Computed values

DFT (PBEsol) predicts that Mo2TaN3 (P-3m1) (P = 1.5 GPa) has a volume of 10 Å³ per atom.

DFT (PBEsol) gives Nb3NiSe6 (P6322) (remark: not the ground state) a volume of 19 Å³ per atom.

r²SCAN+D3(BJ) predicts that NbMo2WSe8 (Pmm2) (+1.5% equibiaxial strain in (010)) has a volume of 21 Å³ per atom.

DFT-LDA predicts that GaIn2P2As (P3m1) has a volume of 24 Å³ per atom.

PET-OMat-S (machine-learned potential) gives Al4As2NSb (Pm) a volume of 21 Å³ per atom.

DFT-LDA predicts that PbGeO2 (Cm) (at 2 GPa) has a volume of 15 Å³ per atom.

PET-OMat-S (machine-learned potential) gives LiF2H (R-3m) (+1% equibiaxial strain in (0001)) a volume of 9 Å³ per atom.

DFT (r2SCAN) predicts that Sn2C5Si (R3m) has a volume of 12 Å³ per atom.